DFT results

We ran r2SCAN on an O atom (neighbours Ga at 1.87 Å (which has 4 O), In at 2.06 Å (4 O), Zn at 2.14 Å (4 O); 2.46 Å from the defect) at an O vacancy (charge +2; the missing O was bonded to 2 Ga and 1 Zn; nearest metals Zn at 1.7 Å, Ga at 2.6 Å, Ga at 2.8 Å, Ga at 3.6 Å and Ga at 3.7 Å) in amorphous InGaZnO4 of low density (5.24 g/cm³) (remark: such values missed their lab check; a learned potential made the glass; includes a lasting rearrangement of the glass) and found that its quadrupole coupling C_Q of ¹⁷O is 7.07 MHz and its field-gradient asymmetry η is 0.28.